DFT results

formula  symmetry  functional  energy of mixing from In2Ga2P3Sb and Al2Ga2P3Sb in the R3m structure [meV/atom]
ordered Al₀.₁₂₅In₀.₃₇₅Ga₀.₅P₀.₇₅Sb₀.₂₅  Pm, No. 6  PBEsol  1.292